First-principles data

cubic SrAu₄Sn in No. 216
functional: GGA-PBEsol
bulk modulus B_0: 102 GPa

rhombohedral Sc₂InTe in No. 166
functional: MACE-MPA-0 (machine-learned potential)
bulk modulus B_0: 57 GPa